DFT results

According to one-shot HSE06 on r²SCAN+rVV10 orbitals and geometries, a free-standing (001) slab of polar orthorhombic (Pca21) HfO2 with 6 cation layers (polar axis c, 1×2 cell, with 2 × (OH⁻ added on the positive face and H⁺ added on the negative face), doped with 1 Nb for Hf and 1 N for O per 52 Å² cell, dopants in the middle layers) (remark: not checked against measurements) has a solution energy (taking up monoclinic NbON and giving off monoclinic HfO2) of 0.576 eV per Nb.